Calculated properties

- amorphous InGaO_x (In/Ga = 1/1), O atom (bonded to 1 In and 1 Ga; to 1 In and 2 Ga without the defect; 2.92 Å from the defect) at an O vacancy holding two H (charge +2; as one H on metal and a hydroxyl; the missing O was bonded to 2 In and 1 Ga; nearest metals Ga at 1.8 Å, In at 2.3 Å, In at 2.9 Å, In at 3.7 Å and Ga at 3.7 Å): r²SCAN (remark: not checked against measurements; a learned potential made the glass; without the cell's charged background, about 0.2 eV higher per unit of positive charge; with the core hole its sign may differ) initial-state oxygen 1s core-electron binding energy minus its mean value in the film without defects -0.07 eV, initial-state chemical shift of the O 1s XPS binding energy from the same atom's defect-free value -0.02 eV